Computed values

We ran PBE+D4 on AlIn7Ga4As12 (P1) (remark: doubtful: it includes the strain energy of another functional's geometry) and found that its alloy formation enthalpy from the Cm parent compounds In₂GaAs₃ and Al₂GaAs₃ is 5.175 meV per atom.
We ran DFT (r2SCAN) on the (112̄0) surface plane of rhombohedral CdSnTe₃ (R3m, No. 160) (6.6-Å-thick slab) (remark: doubtful: it includes the strain energy of another functional's geometry) and found that its surface formation energy is 0.3 J m-2.